K on C's site in 4H-SiC (space group P63mc) (on the 2b site with 4 Si neighbours at a mean 1.88 Å) was studied in r2SCAN meta-GGA (remark: this charge state isn't settled), where its net atomic charge of K from Bader analysis, defect charge state +3 equals 0.70 e and its net atomic charge of K from Bader analysis, defect charge state 0 equals 0.70 e.